Simulation summary

We ran rev-vdW-DF2 on AsFI2 in Cm, #8 and found that its computed smallest direct gap is 2.160 eV.

When C3H12AlN in R3m, #160 (external pressure of 2 GPa) is calculated with HSE06+D3, the computed band gap is 6.8 eV.

We ran DFT-PBEsol on Mn4Co3Pd in P4/mmm and found that its shear modulus (Hill average) is 98.33 GPa, its Young's modulus (Hill average) is 253.1 GPa, its elastic constant C11 is 299.1 GPa, its elastic constant C12 is 145.2 GPa, its elastic constant C13 is 152.3 GPa and its elastic constant C33 is 286.7 GPa.

We ran r²SCAN+D3(BJ)-ATM on NbSn2Se2S4 in C2/m, #12 ((001) in-plane biaxial strain of +0.75%) and found that its density of states within about 0.2 eV of the Fermi level is 0.237 states/eV per atom, its energy relative to the unstrained cell is 0.709 meV/atom and its mean in-plane stress, positive in tension is 0.615 GPa.

We ran DFT-PBEsol on CrFe5Al4 in P4/mmm and found that its energy of formation is -0.3 eV/atom.

When CuAg6Sn2 in P-62m, #189 is calculated with DFT (r2SCAN), the volume is 18 Å³/atom.

When SrRuTeO6 in P312, #149 (-2.25% biaxial strain parallel to (0001), zero out-of-plane strain) is calculated with MACE-MPA-0+D3(BJ) (machine-learned potential), the energy relative to the unstrained cell is 13.19 meV/atom and the mean in-plane stress, positive in tension is -6.864 GPa.

We ran PBEsol+U on AmO2 in Fm-3m, #225 and found that its net moment is 1.7 μB/atom.